DFT results

Compound & Symmetry & System & Functional & Result \\
\hline
cubic K3S4Sb & I-43m, no. 217 & - & hybrid DFT (HSE06) & calculated smallest direct gap 3.497 eV \\
orthorhombic BePtS3 & Cmcm, no. 63 & under 4 GPa pressure & PET-OMat-S (machine-learned potential) & volume 18 Å³ per atom \\